r2SCAN predicts that Al5Rh4Mn [P4/mmm] has a nearest neighbours (Rh–Al) of 2.56 Å and a nearest neighbours (Mn–Al) of 2.64 Å.